Computed values

We ran rev-vdW-DF2//r2SCAN+rVV10 on CF$_3$COOH on α-quartz SiO$_2$(0001) with 9.7 geminal silanols per nm² (coverage 0.70 per nm², intact) (remark: the same calculation in r2SCAN+rVV10 missed its lab check) and found that its adsorption energy (negative if bound) is -0.53 eV.

When adsorbed H$_2$O on Si(111):Cl with every surface Si site bearing one Cl (coverage 0.87 per nm², intact) is calculated with r2SCAN+rVV10 (remark: not checked against measurements), the adsorption energy (negative if bound) is -0.14 eV.

We ran vdW-DF2 on Mo(C$_6$H$_6$)$_2$ adsorbed on Ru(0001) bearing a monolayer H overlayer in fcc hollows (coverage 0.99 per nm², intact) (remark: not checked against measurements) and found that its adsorption energy (negative if bound) is -0.99 eV.

We ran RPBE-D3//r2SCAN+rVV10 on CO/m-HfO$_2$(001) (clean surface) (coverage 0.95 per nm², intact) (remark: the surface is metastable, as it has a lower form; a bond of the surface opens) and found that its adsorption energy (negative if bound) is -0.71 eV.